First-principles data

antiparallel-stacked heterobilayer of SnS2 atop GaSe with the stacking sequence AbbA AcB, stacking sequence read from the bottom up, capital letters denote anions, lattice-matched by strain by optB86b-vdW (remark: not checked against measurements; sensitive to the choice of valence shells) → energy relative to AbbA BaC stacking 76.06 meV per unit cell, interlayer spacing between the facing atomic planes 3.764 Å
monolayer HfSe2 on monolayer GaSe in antiparallel AbbA CbA stacking, stacking sequence read from the bottom up, capital letters denote anions, lattice-matched by strain by DFT (LDA) (remark: not checked against measurements) → energy relative to AbbA BaC stacking -24.05 meV per unit cell, interlayer spacing between the facing atomic planes 2.929 Å, electrostatic potential step (vacuum above minus below) -79.9 mV, interlayer shear mode of rigid layers 16.7 cm-1, interlayer breathing mode of rigid layers 28.4 cm-1
an antiparallel bilayer of HfS2 on GaS with its upper layer shifted 1/6 of the cell's long diagonal from AbbA AcB stacking, sites lettered from the bottom, anions in capitals, strained to a common lattice, AbbA BaC is at 1/3 by r2SCAN+rVV10 (remark: not checked against measurements) → energy relative to AbbA BaC stacking 34.60 meV per unit cell, interlayer spacing between the facing atomic planes 3.454 Å, electrostatic potential step (vacuum above minus below) -68.1 mV
monolayer PtS2 on monolayer GaS in antiparallel AbbA CbA stacking, stacking sequence read from the bottom up, capital letters denote anions, lattice-matched by strain by DFT (LDA) (remark: not checked against measurements) → energy relative to AbbA BaC stacking -11.25 meV per unit cell, interlayer spacing between the facing atomic planes 2.727 Å, electrostatic potential step (vacuum above minus below) -277.4 mV, interlayer shear mode of rigid layers 23.7 cm-1, interlayer breathing mode of rigid layers 27.6 cm-1